Computed values

Formula  Symmetry  Theory  Result
Ca2Be2AsP3  Pm, #6  r2SCAN  mass per unit volume 3.13 g/cm^3; E_hull (compound itself excluded from the hull) 50 meV atom⁻¹; atomization energy per atom 3.94 eV/atom
Cr2SiO4  Fddd, #70  r2SCAN+U  mass per unit volume 4.23 g/cm^3; E_hull (compound itself excluded from the hull) 90 meV atom⁻¹